First-principles data

| compound | symmetry | case | theory | remark | surface formation energy [J/m2] |
|---|---|---|---|---|---|
| (010) La3In2 surface | Immm, No. 71 | film 3.7 angstroms in thickness | mBEEF | doubtful: it includes the strain energy of another functional's geometry | 1.04 |
| (110) WPt5Cu4 surface | P4/mmm, No. 123 | film 5.9 angstroms in thickness | GGA-PBEsol | - | 2.37 |
| Rh3GeBi2 | Cmc21 | (100) surface, 17.4 Å film | MACE-MPA-0 (machine-learned potential) | - | 0.51 |
| ZnAs2 | P43212 | (001) surface, 9.7 Å film | DFT-LDA | doubtful: it includes the strain energy of another functional's geometry | 0.50 |
| (100) AlB2P2As surface | I-4m2, No. 119 | film 5.2 angstroms in thickness | PET-OMAD-S+D3(BJ) (machine-learned potential) | doubtful: the cell's symmetry or starting geometry may have kept it from a lower structure | 1.65 |
| TiPt3 | I4/mmm | (100) surface, 9.7 Å film | HISS | doubtful: it includes the strain energy of another functional's geometry | 2.61 |
| (100) ordered Hf0.5Ti0.5N surface | C2/m, No. 12 | film 13.9 angstroms in thickness | DFT-LDA | doubtful: it includes the strain energy of another functional's geometry | 3.27 |
| (101) rutile SnO2 surface | P4_2/mnm, No. 136 | film 8.0 angstroms in thickness | r²SCAN+SOC | doubtful: it includes the strain energy of another functional's geometry | 1.75 |
| (100) GaSb surface | I-4m2, No. 119 | film 8.2 angstroms in thickness | r2SCAN meta-GGA | - | 0.44 |
| (100) beta-ZrSi surface | Cmcm, No. 63 | film 7.5 angstroms in thickness | BLYP | doubtful: it includes the strain energy of another functional's geometry | 1.73 |
| (110) Ba4GeBr4 surface | C2/m, No. 12 | film 13.5 angstroms in thickness | GGA-PBEsol | - | 0.44 |
| Ti4WGe3 | I4/mcm | (101) surface, 4.5 Å film | r²SCAN+SOC | doubtful: it includes the strain energy of another functional's geometry | 1.94 |
| (110) Co2Ni3 surface | I4/mmm, No. 139 | film 6.9 angstroms in thickness | SevenNet-l3i5 (machine-learned potential) | - | 2.56 |
| Nb4Rh | R-3m | (0001) surface, 13.8 Å film | HISS | doubtful: it includes the strain energy of another functional's geometry | 3.58 |
| (100) MnPd10 surface | C2/m, No. 12 | film 13.4 angstroms in thickness | AM05 | doubtful: it includes the strain energy of another functional's geometry | 1.98 |
| (110) ordered Mg2.5Zn0.5Ga2 surface | P4/mmm, No. 123 | film 7.0 angstroms in thickness | HSE06 hybrid DFT | doubtful: it includes the strain energy of another functional's geometry | 0.64 |
| (101) Ag6Al surface | I4/mmm, No. 139 | film 8.7 angstroms in thickness | r²SCAN+SOC | doubtful: it includes the strain energy of another functional's geometry | 1.08 |
| (100) ordered InP0.2As0.8 surface | I4/mmm, No. 139 | film 7.9 angstroms in thickness | DFT-LDA | doubtful: it includes the strain energy of another functional's geometry | 0.69 |
| (110) NbRh2Al3 surface | P4/mmm, No. 123 | film 4.2 angstroms in thickness | HSE06 hybrid DFT | doubtful: it includes the strain energy of another functional's geometry | 1.96 |
| (100) La3Si2C2 surface | I4/mmm, No. 139 | film 5.7 angstroms in thickness | r2SCAN meta-GGA | - | 1.34 |
| (001) YNiIn2 surface | Cmcm, No. 63 | film 3.6 angstroms in thickness | GGA-PBEsol | - | 1.44 |
| NpN | Fm-3m | (001) surface, 19.2 Å film | PET-OMat-S (machine-learned potential) | - | 1.14 |
| (010) Au2Sn2Sb surface | Cmc2_1, No. 36 | film 12.6 angstroms in thickness | HSE12s | doubtful: it includes the strain energy of another functional's geometry | 0.47 |
| LaYAg2 | P4/mmm | (110) surface, 10.3 Å film | GGA-PBEsol | - | 0.94 |